Q: What does r²SCAN+rVV10 give for GeCl₄ adsorbed on the amorphous SiO₂ surface carrying 4.1 OH per square nanometre (0.69 intact molecules per nm²) (remark: one small patch, and a learned potential made the glass; the surface is metastable, as it has a lower form)?
A: The surface deformation energy is 0.01 eV, the energy cost of distorting the adsorbate from its free geometry to its adsorbed geometry is 0.01 eV, the interaction term of the adsorption energy, with adsorbate and surface in their deformed geometries is -0.65 eV, the nonlocal dispersion contribution to the adsorption energy is -0.40 eV, the ΔZPVE upon adsorption is 0.01 eV and the largest harmonic wavenumber of the adsorbed species is 460 cm^-1.